At the vdW-DF2 level, ordered Ta0.5Nb0.5As (#44) shows an E_form of -0.35 eV atom⁻¹.
At the vdW-DF2 level, Y2CBrCl (#8) (ordered R3m structure) (remark: doubtful: it includes the strain energy of another functional's geometry) shows a total energy with respect to the P1-ordered phase of 2.080 meV atom⁻¹.
According to rev-vdW-DF2, GeC (P63/mmc) (remark: without LO-TO splitting) has a maximum zone-center phonon frequency (no LO-TO splitting) of 841 cm⁻¹.
At the DFT-r2SCAN level, Y5Cu4Ga (P4/mmm) (at 1 GPa) shows a ΔV/V0 of -1.318 %.
According to PET-OMat-S (machine-learned potential), Cd2Be5S7 (#160) (remark: without LO-TO splitting) has a maximum zone-center phonon frequency (no LO-TO splitting) of 632 cm⁻¹.
At the HSE06+D3(BJ) level, PtTeSe (#164) shows a N(E) within ~0.4 eV of EF of 0.256 states/eV per atom.
At the DFT-PBEsol level, MgHgCdS3 (#156) (constrained to the MgHgZnS3 lattice) shows an electron band mass of 0.12 mₑ.
According to DFT-PBEsol, gamma''-NbNi3 (#139) has a unit-cell edge length a of 3.589 angstrom, a unit-cell parameter c of 7.385 angstrom, a calculated density of 9.390 g/cc and an average nearest-neighbor distance of 2.538 angstrom. In the lab, NbNi3 (I4/mmm) shows a = 3.624, c = 7.406 Å (γ'' (body-centred tetragonal)).
At the DFT (LDA) level, ZrNi2Cd3 (P6/mmm) (on the lattice of ZrNi2Zn3) shows a net magnetic moment μ of 0.00 Bohr magnetons per atom.
According to DFT (LDA), NbAu5 (#65) (under biaxial strain of +2% in the (001) plane) has a N(E) within ~0.2 eV of EF of 0.840 states/eV per atom.
At the DD-r2SCANH level, SiCl3 (#148) shows a calculated Eg of 8.50 eV.
According to r2SCAN+rVV10, Ni4V2Ge5 (Ibam) (+1% uniaxial strain along [100]) has a N(E) within ~0.4 eV of EF of 0.640 states/eV per atom.
According to DFT-PBEsol, NaHgSe (#12) (uniaxial strain ε = +1% along [001]) has a unit-cell edge length a of 7.295 angstrom, a cell length b of 5.355 angstrom, a unit-cell parameter c of 8.491 angstrom, a calculated density of 6.070 g/cc, an average nearest-neighbor distance of 2.629 angstrom and a shortest Hg–neighbor distance in the first coordination shell of 2.511 angstrom.
According to DFT-r2SCAN, Hf3Pt (Pm-3n) has an E_form of -0.58 eV atom⁻¹.
According to vdW-DF-cx+U, Gd3AlO (#115) has a calculated Eg of 0.00 eV.
At the DFT-PBEsol level, FeCo5Cd2 (I4/mmm) shows an E_form of 0.18 eV atom⁻¹.
According to DFT-PBEsol, TaP (Cmcm) (+2% biaxial strain in the (001) plane) (remark: doubtful: two programs disagree under PBEsol) has an extinction coefficient κ (λ = 589 nm) of 3.148.
At the PET-OMat-S (machine-learned potential) level, HfPb (#63) shows an elastic Debye temperature θD of 164.9 K.
According to DFT (LDA), bcc Cr (under biaxial strain of -0.5% in the (001) plane) has a N(E) within ~0.2 eV of EF of 0.676 states/eV per atom, a ⟨vF⟩ of 5.562 10⁵ m/s, an E_strain of 1.073 meV atom⁻¹ and an average in-plane stress (tensile positive) of -3.189 GPa.
At the MACE-MPA-0 (machine-learned potential) level, BaTa2O6 (#12) shows a lowest zone-centre optic mode frequency (negative when imaginary) of 76.12 cm⁻¹.
At the DFT-PBEsol level, Sn3PbO (#63) shows a calculated density of 8.379 g/cc, an average nearest-neighbor distance of 2.616 angstrom, a unit-cell edge length a of 3.236 angstrom, a cell length b of 13.44 angstrom, a unit-cell parameter c of 10.56 angstrom and a Sn-site bond length averaged over the 2 nearest neighbours of 2.487 angstrom.
According to MS-PBEl, NiAs-type CrS (P63/mmc) (on the lattice of TiS) has a N(E) within ~0.2 eV of EF of 0.655 states/eV per atom, a ⟨vF⟩ of 3.747 10⁵ m/s, a spin polarization near the Fermi level of -2.52 % and a largest atomic spin magnetic moment of 3.293 μB. In the lab, unstrained CrS (monoclinic, C2/c) shows an ordered moment of 3.4 μB (for Cr, neutron diffraction).
According to DFT-r2SCAN, Ti2CN (#12) (uniaxial strain ε = +3% along [100]) has a unit-cell edge length a of 10.35 angstrom, a cell length b of 3.011 angstrom, a unit-cell parameter c of 5.227 angstrom, a calculated density of 5.049 g/cc, an average nearest-neighbor distance of 2.142 angstrom and a shortest C–neighbor distance in the first coordination shell of 2.142 angstrom.
At the DFT-HSE06 level, MoVTe4 (P-3m1) (+2% biaxial strain in the (0001) plane) shows a calculated Eg of 0.00 eV.